Calculated properties

Compound, System, Theory, Remark, Barrier height measured from the adsorbed state [eV], ΔE‡ relative to the separated reactants [eV]
(101)-oriented α-cristobalite SiO₂ capped with 4.9 OCH₃ per nm² of surface, "reaction aniline → NHPh* + H* (by N-H scission, opening one of the surface's Si-O bonds), 1.63 nm² of surface per supercell", HSE06-D3(BJ)//r2SCAN+rVV10, r2SCAN+rVV10 missed its lab check on barriers, 2.22, 1.57